Calculations on the Si⁰–Si³⁺–O pathway for silicon migration in model C of the Si(110)–SiO₂ interface (case 79: r_Si–Si = 2.34 Å, θ_Si–O–Si = 162°) strained by -5.0% with PET-MAD (a learned potential) yield an energy of formation relative to the atom in the silicon crystal of 4.05 eV and an activation barrier Ea for the diffusion jump of 0.415 eV.
Calculations on phosphorus migration via Si³⁺–Si³⁺–O in Si(001)/SiO₂ interface model B (entry 2, d(Si–Si) = 2.26 Å, ∠Si–O–Si = 125°) with PET-MAD (a learned potential) yield an energy of formation relative to the atom in the silicon crystal of 4.18 eV and a reaction energy ΔE for the diffusion step of 0.118 eV.
With PET-MAD (a learned potential), we obtain for Ge hopping along Si²⁺-O-Ge(for Si³⁺) at a Si(001)/SiO2 interface, model A (across 20: Si-O-Si 147°) an energy of formation relative to the atom in the silicon crystal of 3.30 eV and a reaction energy ΔE for the diffusion step of -0.959 eV.